## gaseous HfCl(OMe)3, name: chlorotrimethoxohafnium
PBE0-D3(BJ)//ωB97X-D3(BJ) results
remark: not checked against measurements; the ion is at best metastable
anion vertical detachment energy: 1.70 eV

## gaseous SiHMe2Cl, name: chlorodimethylsilane
B2GP-PLYP-D3(BJ)//ωB97X-D3(BJ) results
remark: not checked against measurements; the ion is at best metastable
anion vertical detachment energy: 1.75 eV

## gaseous ZrF(NMe2), name: (dimethylamido)fluorozirconium
CCSD(T)//ωB97X-D3(BJ) results
remark: not checked against measurements
anion vertical detachment energy: 0.89 eV

## gaseous OsF3, name: osmium trifluoride
CCSD(T)//ωB97X-D3(BJ) results
remark: not checked against measurements; includes a large, rough spin-orbit shift; not a one-electron transition, so may not be a spectrum's first strong band
anion vertical detachment energy: 3.09 eV

## gaseous CrI2, name: chromium diiodide
r2SCAN-D4//ωB97X-D3(BJ) results
remark: not checked against measurements; an electronic state is unsure; probably a little low, as the bonds to iodine come out too short
anion vertical detachment energy: 2.90 eV

## gaseous SiF2Cl2, name: dichlorodifluorosilane
r2SCAN-D4//ωB97X-D3(BJ) results
remark: not checked against measurements
anion vertical detachment energy: 2.86 eV

## gaseous GeMe2, name: dimethylgermanium
PBE0-D3(BJ)//ωB97X-D3(BJ) results
remark: not checked against measurements
anion vertical detachment energy: 0.61 eV

## gaseous Se(OH)(OMe), name: hydroxo(methoxo)selenium
ωB97M-V//ωB97X-D3(BJ) results
remark: not checked against measurements; spin-contaminated
anion vertical detachment energy: 2.74 eV

## gaseous CrO2Br, name: bromodioxochromium
B2GP-PLYP-D3(BJ)//ωB97X-D3(BJ) results
remark: not checked against measurements
anion vertical detachment energy: 2.89 eV

## gaseous IrF(NH2), name: amidofluoroiridium
B2GP-PLYP-D3(BJ)//ωB97X-D3(BJ) results
remark: not checked against measurements
anion vertical detachment energy: 2.28 eV

## gaseous ZnCl(dmp), name: chloro(3-dimethylaminopropyl)zinc
PBE0-D3(BJ)//ωB97X-D3(BJ) results
remark: not checked against measurements; the ion is at best metastable
anion vertical detachment energy: 0.86 eV

## gaseous HONO, name: nitrous acid
PBE0-D3(BJ)//ωB97X-D3(BJ) results
remark: not checked against measurements
anion vertical detachment energy: 1.05 eV

## gaseous Cu(acac)(NCMe), name: (acetonitrile)(acetylacetonato)copper
ωB97M-V//ωB97X-D3(BJ) results
remark: not checked against measurements; the ion is at best metastable
anion vertical detachment energy: 1.09 eV

## gaseous RuI4, name: ruthenium tetraiodide
B2GP-PLYP-D3(BJ)//ωB97X-D3(BJ) results
remark: not checked against measurements; a ground state's spin is unsure; probably a little low, as the bonds to iodine come out too short
anion vertical detachment energy: 4.01 eV

## gaseous IrCl2(OH), name: dichloro(hydroxo)iridium
PBE0-D3(BJ)//ωB97X-D3(BJ) results
remark: not checked against measurements
anion vertical detachment energy: 3.13 eV

## gaseous SeHMe, name: hydrido(methyl)selenium
r2SCAN-D4//ωB97X-D3(BJ) results
remark: not checked against measurements; not a one-electron transition, so may not be a spectrum's first strong band; the ion is at best metastable
vertical electron detachment energy of the weakly bound anionic fragment complex: 2.01 eV

## gaseous ZnMeI, name: iodo(methyl)zinc
CCSD(T)//ωB97X-D3(BJ) results
remark: not checked against measurements; probably a little low, as the bonds to iodine come out too short
anion vertical detachment energy: 1.39 eV

## gaseous BCl(PH3), name: chloro(phosphine)boron
r2SCAN-D4//ωB97X-D3(BJ) results
remark: not checked against measurements
vertical photodetachment energy of the anion in its rearranged form: 0.94 eV

## gaseous CrO2(NH2)2, name: diamidodioxochromium
ωB97M-V//ωB97X-D3(BJ) results
remark: not checked against measurements; unsure, as CCSD(T) disagrees; the double hybrid and the other functionals disagree
anion vertical detachment energy: 3.26 eV

## gaseous RhCp(CO)(OH2), name: aqua(carbonyl)(cyclopentadienyl)rhodium
PBE0-D3(BJ)//ωB97X-D3(BJ) results
remark: not checked against measurements; lacks the spin-orbit correction
vertical electron detachment energy of the weakly bound anionic fragment complex: 2.18 eV

## gaseous Mo(CO)2(NH3), name: amminedicarbonylmolybdenum
PBE0-D3(BJ)//ωB97X-D3(BJ) results
remark: not checked against measurements
anion vertical detachment energy: 0.78 eV

## gaseous Fe(NO), name: nitrosyliron
PBE0-D3(BJ)//ωB97X-D3(BJ) results
remark: not checked against measurements
anion vertical detachment energy: 1.25 eV

## gaseous ZrCl, name: zirconium monochloride
PBE0-D3(BJ)//ωB97X-D3(BJ) results
remark: not checked against measurements
anion vertical detachment energy: 1.00 eV

## gaseous MoCl2(CO)3, name: tricarbonyldichloromolybdenum
r2SCAN-D4//ωB97X-D3(BJ) results
remark: not checked against measurements
anion vertical detachment energy: 3.86 eV

## gaseous IrCp(CNMe), name: (cyclopentadienyl)(methyl isocyanide)iridium
ωB97M-V//ωB97X-D3(BJ) results
remark: not checked against measurements; spin-contaminated
anion vertical detachment energy: 1.63 eV

## gaseous PMe2(NCO), name: (isocyanato)dimethylphosphine
ωB97M-V//ωB97X-D3(BJ) results
remark: not checked against measurements; spin-contaminated; the ion is at best metastable
vertical electron detachment energy of the weakly bound anionic fragment complex: 3.92 eV

## gaseous FeBr(CO)2, name: bromodicarbonyliron
CCSD(T)//ωB97X-D3(BJ) results
remark: not checked against measurements
anion vertical detachment energy: 2.63 eV

## gaseous IrCl3Br, name: bromotrichloroiridium
PBE0-D3(BJ)//ωB97X-D3(BJ) results
remark: not checked against measurements
anion vertical detachment energy: 4.48 eV

## gaseous Bi(NMe2), name: (dimethylamido)bismuth
B2GP-PLYP-D3(BJ)//ωB97X-D3(BJ) results
remark: not checked against measurements
anion vertical detachment energy: 1.01 eV

## gaseous Fe(allyl), name: (allyl)iron
PBE0-D3(BJ)//ωB97X-D3(BJ) results
remark: not checked against measurements
anion vertical detachment energy: 0.91 eV

## gaseous SiCl2(NMe2)2, name: dichlorobis(dimethylamino)silane
PBE0-D3(BJ)//ωB97X-D3(BJ) results
remark: not checked against measurements; the ion is at best metastable
anion vertical detachment energy: 1.98 eV

## gaseous AcOEt, name: ethyl acetate
B2GP-PLYP-D3(BJ)//ωB97X-D3(BJ) results
remark: not checked against measurements; not a one-electron transition, so may not be a spectrum's first strong band; the ion is at best metastable
vertical electron detachment energy of the weakly bound anionic fragment complex: 3.94 eV